DFT results

Calculations on a bismuth dopant on a silicon site (Bi$_{\mathrm{Si}}$) in WSiC$_2$ (P6$_3$mc, #186) (25% Bi) with rSCAN yield a density of states within about 0.4 eV of the Fermi energy of 0.313 states/eV per atom.